Computed values

Formula & Space group & System & Functional & Effective mass of electrons [mₑ] \\
\hline
SnGeSi₂O₈ & Pmmm, No. 47 & applied [100]–[001] shear of +1.5% & RPBE & 0.28 \\